* gas-phase dissociative ionization e⁻ + FeCpCl(CO) → FeCpCl + CO⁺ + 2 e⁻: ωB97M-V//ωB97X-D3(BJ) (remark: not checked against measurements; a ground state's spin is unsure) thermochemical onset at 0 K 14.43 eV
* gas-phase ion-pair formation e⁻ + ZrF3(NMe2) → ZrF3⁺ + NMe2⁻ + e⁻: ωB97M-V//ωB97X-D3(BJ) (remark: not checked against measurements) thermochemical onset at 0 K 11.26 eV
* gas-phase dissociative electron attachment e⁻ + Mn(iPr-amd) → Mn + iPr-amd⁻, iPr-amd: N,N'-diisopropylacetamidinato: ωB97M-V//ωB97X-D3(BJ) (remark: not checked against measurements) thermochemical onset at 0 K 0.65 eV
* gas-phase dissociative ionization e⁻ + HfCl2(OEt) → HfCl(OEt) + Cl⁺ + 2 e⁻: PBE0-D3(BJ)//ωB97X-D3(BJ) (remark: not checked against measurements; the spin-orbit correction may lower a closed shell slightly too much) thermochemical onset at 0 K 18.25 eV